DFT results

compound & system & theory & remark & result \\
\hline
breaking of the Si–O bond in the SiO$_2$ model compound Si(OSiH$_3$)$_2$F-OSiH$_3$ by the HO$_2$⁻ ion (its O–O bond remaining unbroken) under aqueous conditions & 3 additional explicit H₂O, etchant at 1 mol L⁻¹, associative reaction path & r²SCAN-D4/SMD//B3LYP-D4 & this method missed its lab check & free energy of the pre-reaction complex with respect to the isolated reactants at 25 °C 20.2 kJ mol⁻¹; ΔG$_{TS1}$ relative to the sum of the isolated reactants (Si–O bond making, T = 25 °C) 27.1 kJ mol⁻¹; relative Gibbs energy of the intermediate adduct (25 °C, separated reactants taken as zero) -18.2 kJ mol⁻¹; relative Gibbs energy of TS2 (Si-O cleavage and H transfer, 25 °C, separated reactants = 0) 43.5 kJ mol⁻¹; Gibbs energy ΔG of the post-reactive complex relative to the reactants at infinite separation (25 °C) -10.5 kJ mol⁻¹ \\
aqueous-phase hydrolysis of the Si-Ge linkage by water in the Si(GeH$_3$)(OH)$_2$-GeH$_3$ cluster representing SiGe & pure water, 3 explicit water molecules added, via the associative pathway & r²SCAN-D4/SMD//B3LYP-D4 & this method missed its lab check & free energy of the pre-reaction complex with respect to the isolated reactants at 25 °C 5.0 kJ mol⁻¹; free-energy difference at 25 °C (first intermediate, an adduct, minus separated reactants) 58.7 kJ mol⁻¹; G(TS2) − G(separated reactants) for the Si–Ge bond-breaking step at 25 °C 65.4 kJ mol⁻¹; ΔG of the second intermediate vs. separated reactants (bond broken, new group bound to the center, 25 °C) 42.9 kJ mol⁻¹; Gibbs energy ΔG of the post-reactive complex relative to the reactants at infinite separation (25 °C) -76.9 kJ mol⁻¹ \\
the aqueous cleavage of the Si-Si bond of Si(SiH3)2(OH)-SiH3 (a cluster model of silicon) by HF & 2 further explicit waters, etchant at 1 mol/L, associative path & r²SCAN-D4/SMD//B3LYP-D4 & this method missed its lab check & free energy of the pre-reaction complex with respect to the isolated reactants at 25 °C 14.8 kJ mol⁻¹; first transition-state Gibbs energy referenced to infinitely separated reactants (silicon–fluorine bond formation and 2 hydrogen transfers, 25 °C) 59.7 kJ mol⁻¹; relative Gibbs energy of the intermediate adduct (25 °C, separated reactants taken as zero) 58.1 kJ mol⁻¹; ΔG(TS2) vs. separated reactants (Si–Si cleavage, 2 H transfers, 25 °C) 102.8 kJ mol⁻¹; Gibbs energy ΔG of the post-reactive complex relative to the reactants at infinite separation (25 °C) -77.1 kJ mol⁻¹ \\
Si nitride Si-N bond cleavage by H$_3$PO$_4$ + H$_3$O⁺ (Si(NH$_2$)$_3$-N(SiH$_3$)$_2$ cluster, water as solvent) & associative route in 1 M pre-associated etchant with 3 extra explicit solvent waters & LC-ωPBE-D3(BJ)/SMD//B3LYP-D4 & this method missed its lab check & free energy of the pre-reaction complex with respect to the isolated reactants at 25 °C -42.2 kJ mol⁻¹; ΔG$_{TS1}$ relative to the sum of the isolated reactants (Si–O bond making, T = 25 °C) -26.5 kJ mol⁻¹; free-energy difference at 25 °C (first intermediate, an adduct, minus separated reactants) -109.3 kJ mol⁻¹; free energy of intermediate 2 (an adduct) with respect to the isolated reactants at 25 °C -91.4 kJ mol⁻¹; G$_{rel}$ of the 3rd TS (Si-O bond-forming step, T = 25 °C, zero at separated reactants) -84.6 kJ mol⁻¹; free energy of adduct intermediate IM3 with respect to the isolated reactants at 25 °C -128.7 kJ mol⁻¹ \\
Ti–O bond cleavage in Ti(OH)$_3$-OTi(OH)$_3$ (a cluster model of TiO$_2$) by F⁻ in aqueous solution & 3 extra explicit H2O, [etchant] = 1 M, incoming ligand coordinates to the metal first & ωB97M-V/C-PCM//B3LYP-D4 & this method missed its lab check; includes the metal's uptake of water; the metal may hold too few waters; forms with a further bridge, which can be much lower, were left out & free energy of the pre-reaction complex with respect to the isolated reactants at 25 °C -0.2 kJ mol⁻¹; ΔG$_{TS1}$ relative to the sum of the isolated reactants (Ti–F bond making, T = 25 °C) 8.0 kJ mol⁻¹; ΔG(INT) relative to isolated reactants (bond unbroken, new metal-bound group other than H₂O, T = 25 °C) -30.0 kJ mol⁻¹; G(TS2) − G(separated reactants) for the Ti–O bond-breaking step at 25 °C 16.5 kJ mol⁻¹; Gibbs energy ΔG of the post-reactive complex relative to the reactants at infinite separation (25 °C) 9.4 kJ mol⁻¹ \\
OH⁻-induced Si–C bond scission in SiF$_3$–CH$_3$ (low-k OSG cluster model) in aqueous solution & 1 further explicit water, etchant at 1 mol/L, associative path & PBE0-D3(BJ)/SMD//B3LYP-D4 & this method missed its lab check; with so few waters the separated reactants lie too high, so the etchant seems too reactive & free energy of the pre-reaction complex with respect to the isolated reactants at 25 °C 31.2 kJ mol⁻¹; first transition-state free energy with respect to infinitely separated reactants (silicon–oxygen bond formation and hydrogen transfer, 25 °C) 35.1 kJ mol⁻¹; relative Gibbs energy of the intermediate adduct (25 °C, separated reactants taken as zero) -67.5 kJ mol⁻¹; Gibbs energy of the second transition state relative to the separated reactants (Si-O forms, Si-C breaks and H transfer, 25 °C) 73.2 kJ/mol; Gibbs energy ΔG of the post-reactive complex relative to the reactants at infinite separation (25 °C) -165.5 kJ mol⁻¹ \\
cleavage of the Si–H bond in the SiGe cluster model Si(GeH$_3$)$_3$-H by aqueous F⁻ & 3 additional explicit H₂O, etchant at 1 mol L⁻¹, associative reaction path & LC-ωPBE-D3(BJ)/SMD//B3LYP-D4 & this method missed its lab check & free energy of the pre-reaction complex with respect to the isolated reactants at 25 °C 30.9 kJ mol⁻¹; ΔG$_{TS1}$ relative to the sum of the isolated reactants (Si–F bond making, T = 25 °C) 78.6 kJ mol⁻¹; relative Gibbs energy of the intermediate adduct (25 °C, separated reactants taken as zero) 67.4 kJ mol⁻¹; Gibbs energy change from the separated reactants to transition state 2 (Si–H bond scission accompanied by hydrogen transfer) at 25 °C 134.0 kJ mol⁻¹; Gibbs energy ΔG of the post-reactive complex relative to the reactants at infinite separation (25 °C) 15.9 kJ mol⁻¹ \\
reaction of the HF$_2$⁻ anion with SiF$_3$–OSiF$_3$ (model compound for SiO$_2$) that cleaves the Si–O linkage in water & 3 additional explicit H₂O, etchant at 1 mol L⁻¹, associative reaction path & ωB97M-V/SMD//B3LYP-D4 & this method missed its lab check & free energy of the pre-reaction complex with respect to the isolated reactants at 25 °C 2.8 kJ mol⁻¹; free-energy difference at 25 °C (first intermediate, an adduct, minus separated reactants) -22.7 kJ mol⁻¹; ΔG‡ of TS2 measured from the separated reactants at 25 °C (Si–F formation with 4 H transfers) -1.6 kJ mol⁻¹; free energy of intermediate 2 (an adduct) with respect to the isolated reactants at 25 °C -52.7 kJ mol⁻¹; ΔG‡ for Si-O bond cleavage via TS3 measured from the separated reactants at 25 °C -26.7 kJ mol⁻¹; free energy of adduct intermediate IM3 with respect to the isolated reactants at 25 °C -39.2 kJ mol⁻¹ \\
Si–O scission by OH⁻(aq) at the Si(OH)$_2$-O linkage of the ring cluster Si(OH)$_2$O(SiH$_2$O)$_2$ representing strained SiO$_2$ & 3 additional explicit H₂O, etchant at 1 mol L⁻¹, associative reaction path & LC-ωPBE-D3(BJ)/SMD//B3LYP-D4 & this method missed its lab check & free energy of the pre-reaction complex with respect to the isolated reactants at 25 °C -10.9 kJ mol⁻¹; first transition-state Gibbs energy referenced to infinitely separated reactants (silicon–oxygen bond formation and 2 hydrogen transfers, 25 °C) 45.4 kJ mol⁻¹; relative Gibbs energy of the intermediate adduct (25 °C, separated reactants taken as zero) 5.2 kJ mol⁻¹; G(TS2) − G(separated reactants) for the Si–O bond-breaking step at 25 °C 22.2 kJ mol⁻¹; Gibbs energy ΔG of the post-reactive complex relative to the reactants at infinite separation (25 °C) -24.3 kJ mol⁻¹ \\
aqueous-phase acidic hydrolysis of the silicon–nitrogen bond by H$_3$O⁺ in silicon nitride modeled as the Si(NH$_2$)$_3$-NHSiF$_3$ cluster & 3 additional explicit H₂O, etchant at 1 mol L⁻¹, associative reaction path & r²SCAN-D4/SMD//B3LYP-D4 & this method missed its lab check & free energy of the pre-reaction complex with respect to the isolated reactants at 25 °C -18.2 kJ mol⁻¹; free-energy difference at 25 °C (first intermediate, an adduct, minus separated reactants) -27.6 kJ mol⁻¹; relative Gibbs energy of TS2 (3 H transfers, 25 °C, separated reactants = 0) -21.3 kJ mol⁻¹; free energy of intermediate 2 (an adduct) with respect to the isolated reactants at 25 °C -73.3 kJ mol⁻¹; G$_{rel}$ of the 3rd TS (Si-O bond-forming step, T = 25 °C, zero at separated reactants) -23.3 kJ mol⁻¹; free energy of adduct intermediate IM3 with respect to the isolated reactants at 25 °C -39.3 kJ mol⁻¹ \\
cleavage of the Si–H bond in the Si(GeH$_3$)(SiH$_3$)(OH)–H cluster model of SiGe by HF$_2$⁻ in aqueous solution & 3 additional explicit H₂O, etchant at 1 mol L⁻¹, associative reaction path & ωB97M-V/SMD//B3LYP-D4 & this method missed its lab check & free energy of the pre-reaction complex with respect to the isolated reactants at 25 °C 19.2 kJ mol⁻¹; ΔG$_{TS1}$ relative to the sum of the isolated reactants (Si–F bond making, T = 25 °C) 46.0 kJ mol⁻¹; relative Gibbs energy of the intermediate adduct (25 °C, separated reactants taken as zero) 33.3 kJ mol⁻¹; Gibbs energy change from the separated reactants to transition state 2 (Si–H bond scission accompanied by hydrogen transfer) at 25 °C 51.9 kJ mol⁻¹; Gibbs energy ΔG of the post-reactive complex relative to the reactants at infinite separation (25 °C) -65.5 kJ mol⁻¹ \\
the aqueous oxidation of the Si-H bond of Si(OH)3-H by H2O2 & 3 further explicit waters, etchant at 1 mol/L, multistep oxidation & ωB97M-V/C-PCM//B3LYP-D4 & this method missed its lab check & free energy of the pre-reaction complex with respect to the isolated reactants at 25 °C 15.7 kJ mol⁻¹; first transition-state free energy with respect to infinitely separated reactants (silicon–oxygen bond formation and hydrogen transfer, 25 °C) 80.3 kJ mol⁻¹; relative Gibbs energy of the intermediate adduct (25 °C, separated reactants taken as zero) 77.3 kJ mol⁻¹; Gibbs free energy of TS2 (H–O formation, Si–H and O–O cleavage, H transfer) relative to the separated reactants at 25 °C 129.9 kJ mol⁻¹; Gibbs energy ΔG of the post-reactive complex relative to the reactants at infinite separation (25 °C) -436.7 kJ mol⁻¹ \\
Zn–O scission by H$_2$PO$_4$⁻(aq) in a cluster model of In, Ga, Zn or Sn oxide such as IGZO or ITO (Zn(OH)(H$_2$O)$_2$–OZn(OH)(H$_2$O)$_2$) & 3 extra explicit H2O, [etchant] = 1 M, incoming ligand coordinates to the metal first & LC-ωPBE-D3(BJ)/SMD//B3LYP-D4 & this method missed its lab check; includes the metal's uptake of water; the metal may hold too few waters; forms with a further bridge, which can be much lower, were left out & free energy of the pre-reaction complex with respect to the isolated reactants at 25 °C -29.0 kJ mol⁻¹; ΔG$_{TS1}$ relative to the sum of the isolated reactants (Zn–O bond making, T = 25 °C) -14.9 kJ mol⁻¹; Gibbs free energy of the first intermediate (bond intact, new non-water ligand on the metal) relative to the separated reactants at 25 °C -40.7 kJ mol⁻¹; G(INT2) − G(separated reactants) at 25 °C (bond intact, new non-aqua ligand on the metal) -38.0 kJ mol⁻¹; ΔG‡ for Zn-O bond cleavage via TS3 measured from the separated reactants at 25 °C -14.7 kJ mol⁻¹; Gibbs energy ΔG of the post-reactive complex relative to the reactants at infinite separation (25 °C) -35.9 kJ mol⁻¹ \\
Si-Si bond cleavage in Si(SiH$_3$)$_2$(OH)-SiH$_3$ (a cluster model of silicon) by HCl in aqueous solution & 3 extra explicit H2O, [preassociated etchant] = 1 M, direct route, no adduct & ωB97M-V/C-PCM//B3LYP-D4 & this method missed its lab check & free energy of the pre-reaction complex with respect to the isolated reactants at 25 °C 16.6 kJ mol⁻¹; ΔG(separated reactants → TS, 25 °C) for concerted Si–Cl formation, Si–Si cleavage and 2 H transfers 132.5 kJ mol⁻¹; Gibbs energy ΔG of the post-reactive complex relative to the reactants at infinite separation (25 °C) -57.1 kJ mol⁻¹ \\
Si–Ge bond cleavage in SiH$_2$F-GeH$_3$ (a cluster model of SiGe) by F⁻ in aqueous solution & 3 additional explicit H₂O, etchant at 1 mol L⁻¹, associative reaction path & ωB97M-V/C-PCM//B3LYP-D4 & this method missed its lab check & free energy of the pre-reaction complex with respect to the isolated reactants at 25 °C 49.3 kJ mol⁻¹; free-energy difference at 25 °C (first intermediate, an adduct, minus separated reactants) -9.0 kJ mol⁻¹; free energy of intermediate 2 (an adduct) with respect to the isolated reactants at 25 °C 28.7 kJ mol⁻¹; ΔG‡ for Si-Ge bond cleavage via TS3 measured from the separated reactants at 25 °C 37.4 kJ mol⁻¹; free energy of the third intermediate, with the bond cleaved and a new group attached to the centre, with respect to the isolated reactants at 25 °C 8.4 kJ mol⁻¹; fourth transition-state free energy with respect to infinitely separated reactants (hydrogen transfer, 25 °C) 13.7 kJ mol⁻¹ \\
cleavage of the Si–Si bond in the Si cluster model Si(SiH$_3$)$_2$(OH)-SiH$_3$ by aqueous HF$_2$⁻ & 4 additional explicit H₂O, etchant at 1 mol L⁻¹, associative reaction path & r²SCAN-D4/SMD//B3LYP-D4 & this method missed its lab check & free energy of the pre-reaction complex with respect to the isolated reactants at 25 °C 14.0 kJ mol⁻¹; first transition-state Gibbs energy referenced to infinitely separated reactants (silicon–fluorine bond formation and 2 hydrogen transfers, 25 °C) 48.4 kJ mol⁻¹; free-energy difference at 25 °C (first intermediate, an adduct, minus separated reactants) 44.5 kJ mol⁻¹; ΔG of the second intermediate vs. separated reactants (bond broken, new group bound to the center, 25 °C) 68.4 kJ mol⁻¹; ΔG(separated reactants → TS3) at 25 °C with 2 H transfers in TS3 66.6 kJ mol⁻¹; Gibbs energy ΔG of the post-reactive complex relative to the reactants at infinite separation (25 °C) -74.9 kJ mol⁻¹ \\
Si–O bond scission in aqueous Si(OH)$_3$-OSiH$_3$, a molecular model of SiO$_2$, by H2O with the aid of H$_3$PO$_4$ & 3 additional explicit H₂O, etchant at 1 mol L⁻¹, associative reaction path & ωB97M-V/SMD//B3LYP-D4 & this method missed its lab check & free energy of the pre-reaction complex with respect to the isolated reactants at 25 °C 13.6 kJ mol⁻¹; ΔG$_{TS1}$ relative to the sum of the isolated reactants (Si–O bond making, T = 25 °C) 61.9 kJ mol⁻¹; free-energy difference at 25 °C (first intermediate, an adduct, minus separated reactants) 61.8 kJ mol⁻¹; relative Gibbs energy of TS2 (hydrogen transfer, 25 °C, separated reactants as zero) 75.5 kJ mol⁻¹; free energy of intermediate 2 (an adduct) with respect to the isolated reactants at 25 °C 75.0 kJ mol⁻¹; free energy of adduct intermediate IM3 with respect to the isolated reactants at 25 °C 84.5 kJ mol⁻¹ \\
the aqueous cleavage of the Si-Ge bond of Si(OSiH3)(GeH3)2-GeH3 (a cluster model of SiGe under its native oxide) by HF & 3 further explicit waters, etchant at 1 mol/L, associative path & LC-ωPBE-D3(BJ)/SMD//B3LYP-D4 & this method missed its lab check & free energy of the pre-reaction complex with respect to the isolated reactants at 25 °C 27.2 kJ mol⁻¹; first transition-state Gibbs energy referenced to infinitely separated reactants (silicon–fluorine bond formation and 2 hydrogen transfers, 25 °C) 65.0 kJ mol⁻¹; relative Gibbs energy of the intermediate adduct (25 °C, separated reactants taken as zero) 64.3 kJ mol⁻¹; relative Gibbs energy of TS2 (Si-Ge cleavage and H transfer, 25 °C, separated reactants = 0) 95.7 kJ mol⁻¹; Gibbs energy ΔG of the post-reactive complex relative to the reactants at infinite separation (25 °C) -47.2 kJ mol⁻¹ \\
the aqueous cleavage of the Si-N bond of Si(NH2)F2-N(SiH3)2 (a cluster model of silicon nitride) by H3PO4 & 3 further explicit waters, etchant at 1 mol/L, associative path & r²SCAN-D4/SMD//B3LYP-D4 & this method missed its lab check & free energy of the pre-reaction complex with respect to the isolated reactants at 25 °C 26.2 kJ mol⁻¹; first transition-state free energy with respect to infinitely separated reactants (silicon–oxygen bond formation and hydrogen transfer, 25 °C) 32.3 kJ mol⁻¹; free-energy difference at 25 °C (first intermediate, an adduct, minus separated reactants) 16.1 kJ mol⁻¹; free energy of intermediate 2 (an adduct) with respect to the isolated reactants at 25 °C -23.6 kJ mol⁻¹; G$_{rel}$ of the 3rd TS (Si-O bond-forming step, T = 25 °C, zero at separated reactants) -16.5 kJ mol⁻¹; free energy of adduct intermediate IM3 with respect to the isolated reactants at 25 °C -29.3 kJ mol⁻¹ \\
aqueous cleavage of the Si-O bond of SiF-O at a corner of the cage Si4O6, whose other corners bear H (a cluster model of SiO2) by OH⁻ & 3 additional explicit H₂O, etchant at 1 mol L⁻¹, associative reaction path & LC-ωPBE-D3(BJ)/SMD//B3LYP-D4 & this method missed its lab check & free energy of the pre-reaction complex with respect to the isolated reactants at 25 °C 39.0 kJ mol⁻¹; first transition-state free energy with respect to infinitely separated reactants (silicon–oxygen bond formation and hydrogen transfer, 25 °C) 42.6 kJ mol⁻¹; relative Gibbs energy of the intermediate adduct (25 °C, separated reactants taken as zero) -65.6 kJ mol⁻¹; G(TS2) − G(separated reactants) for the Si–O bond-breaking step at 25 °C -58.7 kJ mol⁻¹; Gibbs energy ΔG of the post-reactive complex relative to the reactants at infinite separation (25 °C) -120.3 kJ mol⁻¹ \\
the aqueous cleavage of the Si-C bond of Si(OH)3-CH2SiH3 (a cluster model of SiC or SiCO) by water & 1 further explicit water, in pure water, direct path with no adduct & LC-ωPBE-D3(BJ)/SMD//B3LYP-D4 & this method missed its lab check & free energy of the pre-reaction complex with respect to the isolated reactants at 25 °C 15.3 kJ mol⁻¹; Gibbs energy of the transition state relative to the separated reactants (Si-O forms, Si-C breaks and H transfer, 25 °C) 201.5 kJ/mol; Gibbs energy ΔG of the post-reactive complex relative to the reactants at infinite separation (25 °C) -56.4 kJ mol⁻¹ \\
the aqueous cleavage of the Ge-Ge bond of GeF3-GeH3 (a cluster model of germanium) by OH⁻ & 3 further explicit waters, etchant at 1 mol/L, associative path & LC-ωPBE-D3(BJ)/SMD//B3LYP-D4 & this method missed its lab check & free energy of the pre-reaction complex with respect to the isolated reactants at 25 °C 38.6 kJ mol⁻¹; relative Gibbs energy of the intermediate adduct (25 °C, separated reactants taken as zero) -57.4 kJ mol⁻¹; Gibbs energy of the second transition state relative to the separated reactants (Ge-O forms, Ge-Ge breaks and H transfer, 25 °C) 90.1 kJ/mol; Gibbs energy ΔG of the post-reactive complex relative to the reactants at infinite separation (25 °C) -71.9 kJ mol⁻¹ \\
the aqueous cleavage of the Si-N bond of Si(OH)3-NHSiH3 (a cluster model of silicon nitride) by H3PO4 & 3 further explicit waters, etchant at 1 mol/L, associative path & DLPNO-CCSD(T)/CBS//B3LYP-D4 plus ωB97M-V/SMD solvation & this method missed its lab check & free energy of the pre-reaction complex with respect to the isolated reactants at 25 °C 33.4 kJ mol⁻¹; ΔG$_{TS1}$ relative to the sum of the isolated reactants (Si–O bond making, T = 25 °C) 49.6 kJ mol⁻¹; relative Gibbs energy of the intermediate adduct (25 °C, separated reactants taken as zero) 6.6 kJ mol⁻¹; G(TS2) − G(separated reactants) for the Si–N bond-breaking step at 25 °C 23.9 kJ mol⁻¹; Gibbs energy ΔG of the post-reactive complex relative to the reactants at infinite separation (25 °C) -29.5 kJ mol⁻¹ \\
the aqueous cleavage of the Si-N bond of SiF2-NH in the ring SiF2NH(SiH2NH)2 (a cluster model of silicon nitride) by HF & 3 further explicit waters, etchant at 1 mol/L, associative path & ωB97M-V/C-PCM//B3LYP-D4 & this method missed its lab check & free energy of the pre-reaction complex with respect to the isolated reactants at 25 °C 34.8 kJ mol⁻¹; first transition-state free energy with respect to infinitely separated reactants (silicon–fluorine bond formation and hydrogen transfer, 25 °C) 56.7 kJ mol⁻¹; free-energy difference at 25 °C (first intermediate, an adduct, minus separated reactants) 16.2 kJ mol⁻¹; relative Gibbs energy of TS2 (2 H transfers, 25 °C, separated reactants = 0) 43.6 kJ mol⁻¹; free energy of intermediate 2 (an adduct) with respect to the isolated reactants at 25 °C -9.8 kJ mol⁻¹; G$_{rel}$ of the 3rd TS (Si-O bond-forming step, T = 25 °C, zero at separated reactants) 17.9 kJ mol⁻¹ \\
wet-etch reaction in which aqueous F⁻ breaks the Si-Si bond of silicon modeled as a SiH$_2$(OH)-SiH$_3$ cluster & 3 additional explicit H₂O, etchant at 1 mol L⁻¹, associative reaction path & ωB97M-V/C-PCM//B3LYP-D4 & this method missed its lab check & free energy of the pre-reaction complex with respect to the isolated reactants at 25 °C 20.7 kJ mol⁻¹; ΔG$_{TS1}$ relative to the sum of the isolated reactants (Si–F bond making, T = 25 °C) 41.5 kJ mol⁻¹; free-energy difference at 25 °C (first intermediate, an adduct, minus separated reactants) 24.7 kJ mol⁻¹; ΔG(TS2, Si–Si cleavage) vs. separated reactants at 25 °C 39.7 kJ mol⁻¹; ΔG of the second intermediate vs. separated reactants (bond broken, new group bound to the center, 25 °C) 35.6 kJ mol⁻¹; Gibbs energy ΔG of the post-reactive complex relative to the reactants at infinite separation (25 °C) -75.5 kJ mol⁻¹ \\
cleavage of the Si–O bond by H$_3$PO$_4$ in water for the Si(OSiH$_3$)$_2$F-OSiH$_3$ cluster model of SiO$_2$ & 3 additional explicit H₂O, etchant at 1 mol L⁻¹, associative reaction path & ωB97M-V/SMD//B3LYP-D4 & this method missed its lab check & free energy of the pre-reaction complex with respect to the isolated reactants at 25 °C 29.6 kJ mol⁻¹; ΔG$_{TS1}$ relative to the sum of the isolated reactants (Si–O bond making, T = 25 °C) 50.5 kJ mol⁻¹; free-energy difference at 25 °C (first intermediate, an adduct, minus separated reactants) 42.4 kJ mol⁻¹; free energy of intermediate 2 (an adduct) with respect to the isolated reactants at 25 °C 57.1 kJ mol⁻¹; Gibbs energy ΔG of the post-reactive complex relative to the reactants at infinite separation (25 °C) 35.8 kJ mol⁻¹ \\
the aqueous cleavage of the Si-N bond of Si(NHSiH3)(OH)2-NHSiH3 (a cluster model of silicon nitride) by acid hydrolysis with H3O⁺ & 3 further explicit waters, etchant at 1 mol/L, associative path & PBE0-D3(BJ)/SMD//B3LYP-D4 & this method missed its lab check & free energy of the pre-reaction complex with respect to the isolated reactants at 25 °C 16.9 kJ mol⁻¹; ΔG$_{TS1}$ relative to the sum of the isolated reactants (Si–O bond making, T = 25 °C) 45.2 kJ mol⁻¹; free-energy difference at 25 °C (first intermediate, an adduct, minus separated reactants) 31.9 kJ mol⁻¹; free energy of intermediate 2 (an adduct) with respect to the isolated reactants at 25 °C 42.7 kJ mol⁻¹; free energy of adduct intermediate IM3 with respect to the isolated reactants at 25 °C -0.9 kJ mol⁻¹; Gibbs energy ΔG of the post-reactive complex relative to the reactants at infinite separation (25 °C) -29.4 kJ mol⁻¹ \\
Si–Si bond scission in Si(OH)$_3$-SiH$_3$ (Si cluster model) by aqueous HF in the presence of HCl & associative route in 1 M pre-associated etchant with 3 extra explicit solvent waters & LC-ωPBE-D3(BJ)/SMD//B3LYP-D4 & this method missed its lab check & free energy of the pre-reaction complex with respect to the isolated reactants at 25 °C 18.8 kJ mol⁻¹; first transition-state free energy with respect to infinitely separated reactants (silicon–fluorine bond formation and hydrogen transfer, 25 °C) 68.5 kJ mol⁻¹; relative Gibbs energy of the intermediate adduct (25 °C, separated reactants taken as zero) 48.4 kJ mol⁻¹; ΔG(TS2) vs. separated reactants (Si–Si cleavage, 2 H transfers, 25 °C) 114.6 kJ mol⁻¹; Gibbs energy ΔG of the post-reactive complex relative to the reactants at infinite separation (25 °C) -103.8 kJ mol⁻¹ \\
Si–N bond scission by aqueous HF/H$_3$PO$_4$ in the SiN_x model cluster Si(NHSiH$_3$)$_2$(OH)-NHSiH$_3$ & associative route in 1 M pre-associated etchant with 3 extra explicit solvent waters & LC-ωPBE-D3(BJ)/SMD//B3LYP-D4 & this method missed its lab check & free energy of the pre-reaction complex with respect to the isolated reactants at 25 °C 23.7 kJ mol⁻¹; ΔG$_{TS1}$ relative to the sum of the isolated reactants (Si–O bond making, T = 25 °C) 43.2 kJ mol⁻¹; free-energy difference at 25 °C (first intermediate, an adduct, minus separated reactants) 12.1 kJ mol⁻¹; relative Gibbs energy of TS2 (hydrogen transfer, 25 °C, separated reactants as zero) 21.6 kJ mol⁻¹; free energy of intermediate 2 (an adduct) with respect to the isolated reactants at 25 °C 12.3 kJ mol⁻¹; Gibbs energy ΔG at 25 °C of the third TS referenced to the separated reactants (Si–F bond formation accompanied by 2 hydrogen transfers) 26.9 kJ mol⁻¹ \\
the aqueous oxidation of the Si-Si bond of Si(SiH3)3-SiH3 (a cluster model of silicon) by peracetic acid & 3 further explicit waters, etchant at 1 mol/L, one-step oxidation & LC-ωPBE-D3(BJ)/SMD//B3LYP-D4 & this method missed its lab check & free energy of the pre-reaction complex with respect to the isolated reactants at 25 °C 21.6 kJ mol⁻¹; Gibbs energy of the transition state relative to the separated reactants (2 Si-O bonds form, Si-Si breaks, O-O breaks and 3 H transfers, 25 °C) 126.6 kJ/mol; Gibbs energy ΔG of the post-reactive complex relative to the reactants at infinite separation (25 °C) -438.7 kJ mol⁻¹ \\
In–As bond-breaking step in the wet etching of InAs (modeled by the In(OH)$_2$(H$_2$O)-AsH$_2$ cluster) by CH3COOH(aq) & 3 extra explicit H2O, [etchant] = 1 M, incoming ligand coordinates to the metal first & PBE0-D3(BJ)/SMD//B3LYP-D4 & this method missed its lab check; includes the metal's uptake of water; the metal may hold too few waters & free energy of the pre-reaction complex with respect to the isolated reactants at 25 °C -25.7 kJ mol⁻¹; ΔG$_{TS1}$ relative to the sum of the isolated reactants (In–O bond making, T = 25 °C) -9.0 kJ mol⁻¹; Gibbs free energy of the first intermediate (bond intact, new non-water ligand on the metal) relative to the separated reactants at 25 °C -35.7 kJ mol⁻¹; Gibbs free energy of TS2 (In–O bond formation with H transfer) relative to the separated reactants at 25 °C 47.4 kJ mol⁻¹; G(INT2) − G(separated reactants) at 25 °C (bond intact, new non-aqua ligand on the metal) 10.6 kJ mol⁻¹; ΔG‡ for In-O bond cleavage via TS3 measured from the separated reactants at 25 °C 41.4 kJ mol⁻¹ \\
rupture of the silicon–oxygen bond of the low-k organosilicate model compound Si(CH$_3$)(OH)$_2$-OSiH$_3$ by NH$_3$ in an aqueous medium & 3 additional explicit H₂O, etchant at 1 mol L⁻¹, associative reaction path & ωB97M-V/C-PCM//B3LYP-D4 & this method missed its lab check & free energy of the pre-reaction complex with respect to the isolated reactants at 25 °C 31.3 kJ mol⁻¹; ΔG$_{TS1}$ relative to the sum of the isolated reactants (Si–N bond making, T = 25 °C) 56.9 kJ mol⁻¹; relative Gibbs energy of the intermediate adduct (25 °C, separated reactants taken as zero) 63.2 kJ mol⁻¹; G(TS2) − G(separated reactants) for the Si–O bond-breaking step at 25 °C 116.9 kJ mol⁻¹; Gibbs energy ΔG of the post-reactive complex relative to the reactants at infinite separation (25 °C) 86.1 kJ mol⁻¹ \\